crystal; symmetry; method; D(E) averaged from about 0.4 eV below to about 0.4 eV above EF [states/eV per atom]
HfZr3SeTe7; Pm; HISS; 0.102